Simulation summary

compound	method	remark	result
SiCN:H glass (20 at.% Si, 23 at.% C, 15 at.% N and 42 at.% H, density 2.361 g/cm³)	r²SCAN with HSE06's shift	a learned potential made the glass; this method failed a lab check: refractive index	n (λ = 633 nm) 2.067
SiN0.587 glass (density 2.833 g/cm³)	r²SCAN+rVV10	a learned potential made the glass	modulus of elasticity 189 GPa; average coordination number Z 3.66; average bond distance 1.976 Å; formation energy -0.537 eV per atom; pressure P 2.9 GPa
GaGeAsS glass (atomic ratio Ga:Ge:As:S = 15:29:16:40)	a learned potential	-	specific mass 3.876 g/cm^3; number density (ρ_N) 41.44 atoms/nm³; MCN 3.165
Bi25.6Ga14.4O60 glass	r²SCAN+rVV10	a learned potential made the glass	gravimetric density 7.425 g/cm^3; modulus of elasticity 52.1 GPa; mean coordination of the cations 4.74; average bond distance 2.144 Å; formation energy -1.54 eV per atom
Al29.4Ba13.2O57.4 glass	r²SCAN+rVV10	a learned potential made the glass	gravimetric density 3.895 g/cm^3; modulus of elasticity 72.2 GPa; mean coordination of the cations 5.02; average bond distance 2.225 Å; formation energy -3.26 eV per atom
Hf–La–O–N glass (22.3 at.% Hf, 14.3 at.% La, 58.4 at.% O and 5.1 at.% N)	r2SCAN	a learned potential made the glass	static relative permittivity 21.6
Hf21.2Y12Si2.1O64.7 glass	r2SCAN	a learned potential made the glass	static relative permittivity 19.7
glassy W5Ir3Pt2	r2SCAN	a learned potential made the glass	gravimetric density 19.82 g/cm^3; average coordination number Z 11.8; average bond distance 2.794 Å; formation energy 0.0495 eV per atom
GeSe glass (atomic ratio Ge:Se = 47:53)	r²SCAN with HSE06's shift	a learned potential made the glass; this method failed a lab check: Tauc gap, between like materials	computed Tauc gap energy E_T 0.990 eV
Ta15.5Bi8.4Nb7.1O69 glass	r²SCAN+rVV10	a learned potential made the glass	gravimetric density 7.140 g/cm^3; modulus of elasticity 74.1 GPa; mean coordination of the cations 5.71; average bond distance 2.075 Å; formation energy -2.65 eV per atom
amorphous As27Sb20Se53	r²SCAN with HSE06's shift	a learned potential made the glass; this method failed a lab check: Tauc gap, between like materials	computed Tauc gap energy E_T 1.29 eV
Si–Al–Zr–O–N glass (15.5 at.% Si, 15.1 at.% Al, 10.2 at.% Zr, 29.6 at.% O and 29.6 at.% N)	r2SCAN	a learned potential made the glass	static relative permittivity 12.3
GeAsTe glass (atomic ratio Ge:As:Te = 37:6:57)	r²SCAN with HSE06's shift	a learned potential made the glass	n (λ = 1550 nm) 4.819
Si–B–O–N glass (35.4 at.% Si, 1.9 at.% B, 40.8 at.% O and 21.9 at.% N)	r²SCAN with HSE06's shift	a learned potential made the glass	computed Tauc gap energy E_T 5.33 eV; n (λ = 633 nm) 1.668
SiB2.6N1.4 glass (density 2.485 g/cm³)	r²SCAN+rVV10	a learned potential made the glass	modulus of elasticity 217 GPa; average coordination number Z 3.95; average bond distance 1.755 Å; formation energy -0.354 eV per atom; pressure P 0.56 GPa
Si27.6La6.9O65.5 glass	r²SCAN+rVV10	a learned potential made the glass	gravimetric density 3.153 g/cm^3; modulus of elasticity 62.4 GPa; mean coordination of the cations 4.50; average bond distance 1.876 Å; formation energy -3.13 eV per atom
amorphous Zr50Pb40Ti10 oxide	r²SCAN with HSE06's shift	a learned potential made the glass	computed Tauc gap energy E_T 3.32 eV; n (λ = 633 nm) 2.344
Hf17.6Ti7.2Ta4.2Zr3.6O67.4 glass	r2SCAN	a learned potential made the glass	static relative permittivity 20.9
SnGeAsTe glass (atomic ratio Sn:Ge:As:Te = 15:35:15:35)	r²SCAN+rVV10	a learned potential made the glass	gravimetric density 5.631 g/cm^3; modulus of elasticity 33.1 GPa; average coordination number Z 3.21; average bond distance 2.712 Å; formation energy 0.0306 eV per atom
GeTeS glass (atomic ratio Ge:Te:S = 18:50:32)	r2SCAN	a learned potential made the glass	static relative permittivity 15.4
Si–Al–O–N glass (25.8 at.% Si, 12.7 at.% Al, 43 at.% O and 18.4 at.% N)	r²SCAN+rVV10	a learned potential made the glass	gravimetric density 2.758 g/cm^3; modulus of elasticity 126 GPa; mean coordination of the cations 4.05; average bond distance 1.723 Å; formation energy -2.37 eV per atom
GeSbTeSe glass (atomic ratio Ge:Sb:Te:Se = 20:5:29:46)	r²SCAN with HSE06's shift	a learned potential made the glass; this method failed a lab check: Tauc gap, between like materials	computed Tauc gap energy E_T 1.14 eV
amorphous Ti₀.₇₄Nb₀.₂Pb₀.₀₆O₂.₀₄	r2SCAN	a learned potential made the glass	static relative permittivity 31.8
Ge3PSe6 glass	r²SCAN with HSE06's shift	a learned potential made the glass; this method failed a lab check: Tauc gap, between like materials	computed Tauc gap energy E_T 1.49 eV